DFT results

| Formula | Symmetry | Theory | Product of resistivity and electron mean free path along the least favourable axis [×10⁻¹⁶ Ω m²] |
|---|---|---|---|
| SrIrPd2Al4 | #166 | r²SCAN | 27.5 |